Relaxed structures from a DFT study of a regular As-As bond near the interface of Al2O3 on As-terminated GaAs(001)

They can include metastable forms and reference structures, such as a clean host or a free molecule. Learned potentials proposed many of the starting structures, and made any amorphous part.

A reaction's end (Al56As56Ga48H6O78), relaxed in r2SCAN:
244
Lattice="11.3358 0 0 0 11.3358 0 -0.0883 -0.3394 31.3893" pbc="T T T"
As 9.997 3.836 0.152
As 3.675 3.525 0.281
As 1.232 6.627 0.308
As 7.476 7.276 0.345
As 0.813 0.37 0.388
As 7.293 1.296 0.45
H 0.162 5.574 0.527
As 10.275 10.021 0.604
As 4.468 9.779 0.793
H 5.431 10.85 1.209
Ga 5.51 2.541 1.639
Ga 8.487 5.365 1.565
Ga 11.264 2.464 1.738
Ga 2.752 5.256 1.718
Ga 0.018 8.09 1.84
Ga 5.809 8.06 1.927
Ga 2.613 10.931 1.943
Ga 8.463 11.121 1.982
As 7.034 3.938 3.052
As 4.131 1.112 3.181
As 1.355 3.864 3.195
As 4.22 6.663 3.16
As 9.841 6.708 3.171
As 9.925 1.15 3.329
As 7.098 9.59 3.332
As 1.348 9.463 3.358
Ga 2.774 2.499 4.649
Ga 8.414 2.576 4.608
Ga 5.651 5.292 4.58
Ga 11.263 5.286 4.597
Ga 5.58 11.025 4.618
Ga 2.85 8.062 4.667
Ga 8.493 8.129 4.677
Ga 11.298 10.981 4.708
As 7.025 1.101 6.02
As 4.223 3.907 6.037
As 1.377 6.672 6.04
As 7.033 6.715 6.047
As 4.212 9.566 6.048
As 1.391 1.066 6.085
As 9.848 3.924 6.063
As 9.886 9.555 6.092
Ga 5.62 2.494 7.461
Ga 11.275 2.477 7.466
Ga 2.798 5.294 7.48
Ga 8.445 5.325 7.489
Ga -0.015 8.122 7.461
Ga 5.63 8.155 7.461
Ga 2.8 10.972 7.492
Ga 8.438 10.996 7.455
As 4.225 1.07 8.886
As 9.863 1.061 8.886
As 1.366 3.879 8.889
As 7.03 3.897 8.891
As 4.208 6.743 8.881
As 9.883 6.737 8.882
As 1.379 9.537 8.886
As 7.042 9.57 8.885
Ga 2.795 2.471 10.309
Ga 8.447 2.482 10.308
Ga 5.63 5.337 10.297
Ga 11.279 5.302 10.297
Ga 2.791 8.141 10.321
Ga 8.465 8.146 10.3
Ga 11.277 10.942 10.288
Ga 5.647 11.006 10.308
As 1.371 1.017 11.681
As 4.215 3.93 11.704
As 9.824 3.932 11.72
As 1.368 6.696 11.72
As 7.064 6.725 11.734
As 9.852 9.549 11.739
As 4.217 9.591 11.698
As 7.072 1.06 11.754
Ga 11.235 2.434 13.015
Ga 5.672 2.555 13.107
Ga 11.244 8.073 13.117
Ga 5.663 8.202 13.084
Ga 2.813 10.989 13.145
Ga 2.785 5.298 13.165
Ga 8.429 5.317 13.246
Ga 8.475 10.969 13.215
As 1.341 3.755 14.437
As 9.935 1.079 14.546
As 4.242 1.176 14.484
As 4.271 6.798 14.507
As 1.362 9.479 14.468
As 7.018 9.529 14.617
As 7.017 3.877 14.689
As 9.889 6.714 14.671
Ga 11.211 5.02 15.909
Ga 2.811 8.164 15.927
Ga 0.095 10.964 15.908
Ga 5.644 11.121 15.906
Ga 2.782 2.482 15.991
Ga 5.469 5.296 16.029
Ga 8.517 2.418 16.085
Ga 8.52 8.212 16.122
As 1.901 6.048 17.02
As 9.561 10.133 17.147
As 3.688 10.186 17.158
As 1.837 0.599 17.402
As 3.683 4.327 17.444
As 7.024 1.008 17.548
As 10.111 3.574 17.506
As 7.036 6.675 17.504
H 5.926 2.094 17.726
H 1.409 6.269 18.438
Al 8.688 5.2 18.587
Al 10.035 9.832 19.411
Al 4.241 10.247 19.502
O 9.733 6.104 19.683
Al 6.396 7.381 19.725
O 10.901 8.32 19.958
O 5.069 8.72 20.022
O 5.307 0.273 20.098
O 8.409 10.123 20.126
O 8.177 4.333 20.156
O 2.239 7.487 20.232
O 2.575 10.302 20.18
Al 7.266 0.117 20.282
O 2.728 1.98 20.269
Al 1.478 0.562 20.402
O 5.474 3.233 20.425
Al 1.192 9.066 20.391
O 0.059 10.645 20.412
O 5.131 6.242 20.456
O 8.253 1.593 20.56
Al 4.442 1.779 20.579
O 0.258 1.954 20.604
O 0.352 4.622 20.617
Al 3.944 7.538 20.707
Al 7.241 3.058 20.816
O 2.841 4.677 20.805
Al 1.545 5.905 20.771
O 7.746 7.736 20.794
Al 1.533 3.26 20.933
Al 9.884 4.749 20.915
Al 9.593 7.413 20.911
Al 4.591 4.684 21.135
Al 9.982 1.652 21.28
Al 7.874 9.229 21.862
O 9.693 3.261 22.064
O 7.203 10.912 22.122
O 9.736 6.049 22.163
O 9.608 8.894 22.152
O 1.066 9.047 22.168
O 1.771 0.607 22.28
O 4.405 1.674 22.352
O 3.769 7.7 22.442
Al 10.936 10.118 22.382
O 10.138 0.397 22.496
O 1.325 6.36 22.497
O 7.008 2.888 22.596
O 1.483 3.435 22.879
O 4.846 4.51 22.853
Al 3.399 0.371 23.021
Al 2.073 7.902 23.012
O 4.138 10.224 22.963
O 6.687 8.513 23.172
Al 4.944 8.792 23.268
Al 8.57 3.051 23.416
Al 5.452 2.579 23.455
Al 1.349 1.791 23.563
Al 1.311 5.05 23.687
Al 7.514 0.212 23.754
Al 9.529 5.932 23.883
O 8.638 1.54 24.237
O 11.214 10.335 24.184
O 6.022 0.916 24.394
O 8.493 4.503 24.363
Al 10.051 0.405 24.53
O 2.742 1.121 24.497
O 8.747 7.379 24.467
O -0.034 1.808 24.599
Al 4.602 5.036 24.584
O 11.094 5.366 24.632
O 2.761 5.589 24.578
O 8.657 10.406 24.573
O 2.058 8.469 24.669
Al 6.736 7.655 24.829
O 4.928 8.225 24.94
O 4.96 3.301 24.955
O 6.281 5.92 25.02
Al 9.108 8.877 25.352
Al 0.78 9.51 25.392
Al 7.497 4.881 25.83
Al 3.487 8.99 25.803
Al 5.623 0.341 26.033
O 4.253 10.579 25.963
Al 2.86 0.533 26.185
O 7.568 8.502 26.282
O 10.726 8.742 26.284
Al -0.008 1.986 26.376
Al 2.735 6.016 26.365
O 1.908 10.34 26.389
O 10.311 0.522 26.492
O 4.147 5.016 26.482
Al 10.815 5.131 26.456
O 8.98 5.602 26.619
Al 4.733 3.365 26.732
O 1.71 1.866 26.817
O 4.457 1.496 26.855
O 1.131 5.61 26.939
O 6.963 0.02 27.01
O 10.622 3.473 26.952
O 6.57 3.821 26.962
O 3.166 7.664 26.952
Al 7.707 8.407 28.017
Al 11.113 8.683 28.102
Al 10.333 0.322 28.261
O 3.723 3.138 28.425
Al 8.827 5.643 28.401
O 7.426 6.732 28.518
Al 1.766 2.377 28.558
O 9.412 8.595 28.624
Al 6.933 0.124 28.737
O 11.189 1.788 28.728
Al 6.82 3.558 28.734
O 10.551 5.511 28.653
O 1.033 7.608 28.663
Al 2.957 7.699 28.741
O 0.188 10.343 28.652
Al 4.434 1.38 28.775
O 8.508 3.989 28.916
Al 1.053 5.742 28.87
O 6.208 1.933 28.979
Al 10.571 3.552 28.966
O 5.123 -0.251 29.097
O 8.826 0.015 29.108
O 2.646 0.882 29.077
O 1.071 3.907 29.113
O 2.91 5.888 29.052
O 4.834 7.788 29.275
O 2.905 9.424 29.328
O 7.133 9.53 29.273
O 5.658 4.846 29.369
Al 3.899 4.478 29.638
Al 1.729 10.743 29.557
Al 6.086 6.555 29.744
Al 4.685 9.526 29.793
Al 8.831 9.745 29.965
H 6.361 -0.117 31.176
H 8.833 2.429 31.332

A reaction's end (Al56As56Ga48H6O78), relaxed in HSE06:
244
Lattice="11.3358 0 0 0 11.3358 0 -0.0883 -0.3394 31.3893" pbc="T T T"
As 9.685 3.377 0.054
H 8.236 7.78 0.201
As 3.698 3.555 0.267
As 1.125 6.503 0.263
As 1.055 0.413 0.411
As 7.16 6.764 0.494
As 10.529 10.14 0.468
H 0.06 5.464 0.561
As 4.955 10.156 0.667
As 6.638 0.599 0.907
Ga 11.282 2.477 1.616
Ga 8.678 5.037 1.566
Ga 5.438 2.64 1.74
Ga 2.739 5.282 1.691
Ga 0.091 8.145 1.753
Ga 2.883 10.981 1.896
Ga 5.838 8.225 1.97
Ga 8.718 10.956 1.989
As 7.096 3.875 3.1
As 4.241 6.728 3.104
As 9.9 6.692 3.078
As 1.381 3.842 3.156
As 4.201 1.151 3.294
As 10.018 1.156 3.304
As 1.516 9.471 3.257
As 7.26 9.553 3.394
Ga 5.689 5.318 4.533
Ga 11.315 5.29 4.545
Ga 8.479 2.507 4.635
Ga 0.068 10.955 4.632
Ga 5.69 11.016 4.647
Ga 2.765 2.519 4.69
Ga 8.597 8.024 4.702
Ga 2.893 8.062 4.67
As 4.267 3.929 6.016
As 9.907 3.921 6.038
As 1.42 6.662 6.025
As 4.28 9.555 6.04
As 1.423 1.041 6.092
As 7.105 1.072 6.066
As 7.077 6.681 6.053
As 9.987 9.528 6.051
Ga 5.667 2.501 7.449
Ga -0.022 2.469 7.461
Ga 2.846 5.298 7.476
Ga 8.498 5.294 7.489
Ga 0.049 8.11 7.46
Ga 5.689 8.145 7.464
Ga 2.862 10.963 7.487
Ga 8.533 10.953 7.454
As 9.918 1.049 8.891
As 4.275 1.073 8.878
As 1.415 3.871 8.88
As 7.077 3.884 8.896
As 4.256 6.74 8.882
As 9.931 6.727 8.872
As 1.438 9.529 8.885
As 7.107 9.553 8.883
Ga 2.84 2.466 10.308
Ga 8.491 2.465 10.312
Ga -0.012 5.293 10.29
Ga 5.675 5.33 10.3
Ga 2.84 8.136 10.327
Ga 8.518 8.129 10.304
Ga -0.001 10.934 10.291
Ga 5.702 11.002 10.296
As 1.418 1.015 11.686
As 4.255 3.926 11.706
As 9.864 3.929 11.718
As 1.409 6.69 11.718
As 7.111 6.717 11.737
As 9.897 9.546 11.739
As 4.264 9.594 11.694
As 7.114 1.051 11.758
Ga 11.273 2.43 13.017
Ga 5.711 2.55 13.109
Ga 11.282 8.066 13.117
Ga 5.707 8.202 13.078
Ga 2.823 5.295 13.168
Ga 2.856 10.987 13.151
Ga 8.515 10.962 13.222
Ga 8.47 5.31 13.253
As 1.373 3.757 14.441
As 4.279 1.174 14.491
As 4.31 6.799 14.497
As 1.396 9.476 14.468
As 9.97 1.079 14.554
As 7.051 9.528 14.622
As 7.055 3.871 14.695
As 9.921 6.718 14.679
Ga 11.239 5.024 15.914
Ga 2.847 8.158 15.918
Ga 0.121 10.956 15.914
Ga 5.674 11.117 15.916
Ga 2.811 2.479 15.989
Ga 5.503 5.298 16.021
Ga 8.551 2.415 16.101
Ga 8.547 8.216 16.135
As 1.948 6.043 17.001
As 9.554 10.168 17.145
As 3.696 10.195 17.152
As 1.867 0.595 17.395
As 3.712 4.334 17.431
As 10.135 3.587 17.52
As 7.044 6.685 17.506
As 7.041 1.013 17.561
H 5.945 2.101 17.726
H 1.492 6.307 18.418
Al 8.693 5.208 18.584
Al 10.015 9.847 19.417
Al 4.214 10.264 19.504
O 9.72 6.117 19.69
Al 6.367 7.396 19.723
O 10.875 8.337 19.956
O 5.038 8.732 20.015
O 5.279 0.295 20.088
O 8.174 4.337 20.142
O 8.384 10.137 20.117
O 2.206 7.491 20.246
O 2.546 10.306 20.178
Al 7.249 0.135 20.271
O 2.696 1.989 20.263
Al 1.454 0.569 20.42
O 5.457 3.252 20.416
Al 1.161 9.077 20.403
O 0.039 10.655 20.416
O 5.095 6.264 20.451
O 8.236 1.606 20.569
Al 4.414 1.801 20.565
O 0.234 1.961 20.612
O 0.337 4.633 20.625
Al 3.914 7.561 20.713
Al 7.227 3.075 20.806
O 2.818 4.679 20.811
Al 1.529 5.909 20.798
O 7.718 7.751 20.787
Al 1.506 3.265 20.945
Al 9.868 4.762 20.917
Al 9.566 7.426 20.911
Al 4.568 4.7 21.124
Al 9.962 1.661 21.294
Al 7.847 9.248 21.848
O 9.673 3.274 22.063
O 9.577 8.906 22.138
O 7.181 10.926 22.105
O 9.722 6.061 22.163
O 1.033 9.056 22.177
O 1.748 0.624 22.286
O 4.363 1.724 22.334
O 3.74 7.735 22.446
Al 10.902 10.118 22.393
O 10.131 0.403 22.505
O 1.308 6.371 22.513
O 6.986 2.936 22.581
O 4.823 4.544 22.841
O 1.445 3.444 22.893
O 4.117 10.262 22.947
Al 3.384 0.411 23.02
Al 2.047 7.919 23.024
O 6.654 8.537 23.16
Al 4.914 8.831 23.269
Al 5.418 2.639 23.421
Al 8.543 3.073 23.407
Al 1.307 1.798 23.571
Al 7.479 0.237 23.736
Al 1.29 5.061 23.701
Al 9.526 5.946 23.885
O 8.607 1.556 24.213
O 11.144 10.297 24.209
O 5.973 0.965 24.319
O 8.481 4.524 24.354
O 8.754 7.404 24.443
Al 10.007 0.406 24.535
O 2.712 1.15 24.49
O -0.069 1.784 24.616
Al 4.579 5.079 24.575
O 11.081 5.375 24.645
O 2.735 5.611 24.586
O 8.614 10.424 24.553
O 2.024 8.485 24.679
Al 6.72 7.688 24.806
O 4.936 3.348 24.931
O 4.906 8.268 24.939
O 6.269 5.957 25
Al 9.11 8.902 25.325
Al 0.742 9.512 25.423
Al 7.484 4.914 25.806
Al 3.452 9.032 25.804
O 4.22 10.626 25.935
Al 5.563 0.416 25.953
Al 2.821 0.564 26.176
O 7.569 8.507 26.247
O 10.692 8.762 26.332
Al -0.067 1.981 26.398
Al 2.711 6.053 26.375
O 1.895 10.354 26.381
O 10.258 0.516 26.517
O 4.137 5.069 26.467
Al 10.808 5.13 26.474
O 8.966 5.63 26.608
Al 4.711 3.414 26.702
O 4.418 1.556 26.802
O 1.661 1.877 26.802
O 6.961 0.149 26.852
O 6.55 3.855 26.921
O 10.596 3.482 26.96
O 1.112 5.639 26.961
O 3.143 7.702 26.961
Al 7.703 8.422 27.971
Al 11.067 8.72 28.167
Al 10.285 0.314 28.295
O 3.713 3.177 28.387
Al 8.823 5.644 28.38
Al 1.69 2.37 28.538
Al 6.886 0.163 28.562
O 7.46 6.77 28.575
Al 4.409 1.443 28.714
O 11.163 1.784 28.717
Al 6.8 3.576 28.683
O 10.53 5.52 28.674
O 1.012 7.648 28.703
O 9.347 8.679 28.673
O 0.199 10.376 28.672
Al 2.945 7.733 28.756
O 6.203 1.962 28.944
O 8.461 4.025 28.892
Al 1.027 5.76 28.903
O 5.095 -0.169 28.962
O 2.64 0.92 29.029
O 6.915 9.569 29.027
O 8.721 0.029 29.097
Al 10.537 3.545 29.064
O 1.049 3.905 29.131
O 2.888 5.916 29.055
O 5.624 4.85 29.303
O 4.833 7.759 29.275
O 2.998 9.448 29.342
Al 1.792 10.752 29.531
Al 3.87 4.496 29.598
Al 4.892 9.549 29.628
Al 6.053 6.53 29.669
Al 8.672 9.797 30.032
H 6.87 0.474 30.835
H 7.854 9.287 31.3

A reaction's end (Al56As56Ga48H6O78), relaxed in HSE06:
244
Lattice="11.3358 0 0 0 11.3358 0 -0.0883 -0.3394 31.3893" pbc="T T T"
H 6.215 0.034 0.097
As 9.946 3.78 0.113
As 3.701 3.517 0.249
As 7.22 1.129 0.339
As 1.173 6.543 0.283
As 7.491 7.278 0.335
As 0.811 0.358 0.379
H 0.115 5.51 0.604
As 10.3 10.017 0.586
As 4.394 9.679 0.795
H 5.326 10.71 1.349
Ga 8.475 5.344 1.536
Ga 5.553 2.532 1.584
Ga 11.248 2.437 1.708
Ga 2.753 5.227 1.692
Ga 0.015 8.069 1.805
Ga 5.802 7.999 1.917
Ga 2.589 10.908 1.941
Ga 8.467 11.097 1.949
As 7.039 3.917 3.031
As 4.146 1.096 3.129
As 9.836 6.688 3.142
As 1.346 3.838 3.162
As 4.205 6.625 3.155
As 9.915 1.128 3.307
As 1.328 9.434 3.349
As 7.087 9.568 3.299
Ga 2.779 2.474 4.612
Ga 8.412 2.556 4.593
Ga 5.644 5.258 4.568
Ga 11.261 5.269 4.572
Ga 5.578 11.009 4.59
Ga 2.845 8.043 4.655
Ga 8.487 8.111 4.651
Ga 11.283 10.959 4.694
As 7.02 1.082 6.003
As 4.213 3.879 6.024
As 9.848 3.908 6.045
As 1.37 6.652 6.025
As 7.029 6.695 6.025
As 4.21 9.552 6.029
As 1.392 1.047 6.058
As 9.873 9.534 6.08
Ga 11.278 2.462 7.447
Ga -0.019 8.106 7.448
Ga 5.629 8.139 7.444
Ga 8.432 10.981 7.445
Ga 5.617 2.474 7.45
Ga 2.795 5.277 7.467
Ga 8.444 5.311 7.474
Ga 2.798 10.957 7.476
As 9.863 1.048 8.872
As 4.221 1.054 8.878
As 1.364 3.864 8.88
As 7.028 3.884 8.879
As 4.205 6.73 8.868
As 9.88 6.723 8.873
As 1.376 9.524 8.873
As 7.037 9.555 8.876
Ga 2.795 2.459 10.303
Ga 8.449 2.472 10.299
Ga 5.63 5.327 10.289
Ga 11.279 5.291 10.29
Ga 2.791 8.13 10.312
Ga 8.466 8.137 10.293
Ga 11.278 10.932 10.28
Ga 5.645 10.994 10.303
As 1.371 1.008 11.678
As 7.074 1.051 11.749
As 4.215 3.921 11.7
As 9.822 3.926 11.717
As 1.369 6.687 11.716
As 7.066 6.715 11.729
As 9.852 9.544 11.735
As 4.213 9.583 11.696
Ga 11.236 2.429 13.014
Ga 5.676 2.549 13.104
Ga 11.245 8.068 13.114
Ga 5.669 8.198 13.078
Ga 2.813 10.984 13.148
Ga 2.789 5.294 13.165
Ga 8.43 5.312 13.247
Ga 8.478 10.965 13.218
As 1.342 3.752 14.438
As 4.245 1.171 14.486
As 4.279 6.795 14.502
As 1.361 9.475 14.473
As 9.938 1.077 14.554
As 7.021 9.525 14.62
As 7.022 3.87 14.693
As 9.889 6.715 14.674
Ga 11.211 5.022 15.911
Ga 2.818 8.158 15.92
Ga 0.093 10.958 15.918
Ga 5.649 11.119 15.912
Ga 2.784 2.48 15.989
Ga 5.477 5.296 16.027
Ga 8.523 2.416 16.098
Ga 8.524 8.214 16.133
As 1.918 6.043 17.004
As 3.678 10.194 17.154
As 9.532 10.164 17.151
As 1.848 0.593 17.403
As 3.683 4.333 17.434
As 10.117 3.579 17.518
As 7.041 6.674 17.51
As 7.024 1.01 17.56
H 5.927 2.096 17.735
H 1.453 6.302 18.421
Al 8.696 5.208 18.595
Al 10.033 9.849 19.416
Al 4.236 10.259 19.499
O 9.736 6.119 19.692
Al 6.393 7.392 19.729
O 10.897 8.34 19.954
O 5.06 8.726 20.011
O 5.304 0.284 20.099
O 8.408 10.141 20.131
O 8.186 4.346 20.164
O 2.234 7.492 20.239
O 2.572 10.309 20.18
Al 7.271 0.136 20.283
O 2.734 1.991 20.277
Al 1.484 0.573 20.413
O 5.483 3.245 20.435
Al 1.187 9.078 20.396
O 0.062 10.658 20.418
O 5.127 6.256 20.462
O 8.26 1.609 20.565
Al 4.449 1.791 20.587
O 0.266 1.966 20.612
O 0.361 4.637 20.626
Al 3.941 7.551 20.707
Al 7.251 3.073 20.825
O 2.847 4.685 20.814
Al 1.555 5.911 20.793
O 7.743 7.756 20.793
Al 1.538 3.271 20.944
Al 9.89 4.768 20.922
Al 9.59 7.431 20.913
Al 4.596 4.695 21.143
Al 9.989 1.669 21.286
Al 7.876 9.25 21.86
O 9.697 3.278 22.063
O 9.607 8.91 22.147
O 7.21 10.932 22.124
O 9.741 6.069 22.169
O 1.062 9.056 22.168
O 1.785 0.626 22.285
O 4.422 1.686 22.358
O 3.774 7.725 22.44
Al 10.935 10.131 22.378
O 10.147 0.412 22.496
O 1.335 6.376 22.509
O 7.016 2.905 22.602
O 1.488 3.453 22.886
O 4.854 4.522 22.858
Al 3.41 0.39 23.026
Al 2.081 7.922 23.011
O 4.135 10.239 22.974
O 6.689 8.537 23.173
Al 4.948 8.813 23.273
Al 8.579 3.072 23.416
Al 5.462 2.597 23.46
Al 1.362 1.809 23.564
Al 1.316 5.067 23.696
Al 7.528 0.235 23.753
Al 9.537 5.954 23.89
O 8.654 1.561 24.23
O 11.216 10.345 24.179
O 6.045 0.935 24.412
O 8.497 4.526 24.357
Al 10.066 0.424 24.523
O 2.755 1.144 24.494
O 8.757 7.404 24.469
O -0.019 1.825 24.595
Al 4.609 5.053 24.586
O 11.101 5.386 24.638
O 2.768 5.603 24.579
O 8.667 10.432 24.575
O 2.065 8.486 24.665
Al 6.743 7.686 24.83
O 4.937 8.258 24.943
O 4.968 3.321 24.955
O 6.287 5.951 25.012
Al 9.12 8.903 25.35
Al 0.789 9.53 25.384
Al 7.502 4.914 25.818
Al 3.49 9.027 25.801
O 4.272 10.609 25.973
Al 5.643 0.368 26.057
Al 2.881 0.557 26.18
O 7.582 8.534 26.28
O 10.74 8.767 26.282
Al 0.009 2.004 26.371
Al 2.743 6.043 26.36
O 1.934 10.356 26.365
O 10.334 0.539 26.476
O 4.153 5.04 26.473
Al 10.827 5.156 26.466
O 8.988 5.621 26.606
Al 4.74 3.39 26.729
O 1.726 1.885 26.804
O 4.463 1.524 26.858
O 10.637 3.493 26.943
O 6.573 3.861 26.947
O 1.143 5.638 26.94
O 3.171 7.691 26.945
O 6.957 0.058 27.065
Al 7.722 8.452 28.017
Al 11.124 8.707 28.1
Al 10.361 0.338 28.238
O 3.717 3.172 28.408
Al 8.831 5.669 28.384
Al 1.783 2.405 28.539
O 7.444 6.772 28.509
O 10.557 5.526 28.625
O 9.426 8.631 28.62
O 0.215 10.365 28.635
O 11.211 1.808 28.698
Al 6.814 3.608 28.715
O 1.043 7.634 28.671
Al 2.969 7.73 28.73
Al 6.945 0.179 28.797
Al 4.441 1.416 28.778
Al 10.588 3.569 28.934
O 8.5 4.028 28.906
Al 1.061 5.767 28.875
O 6.193 1.997 28.971
O 5.131 -0.203 29.145
O 8.866 0.039 29.082
O 2.653 0.912 29.068
O 1.077 3.927 29.102
O 2.917 5.924 29.062
O 4.846 7.826 29.265
O 2.921 9.453 29.323
O 7.15 9.559 29.284
O 5.656 4.891 29.352
Al 1.745 10.771 29.541
Al 3.905 4.508 29.623
Al 6.097 6.594 29.726
Al 4.698 9.558 29.801
Al 8.844 9.794 29.955
H 8.79 2.38 31.284
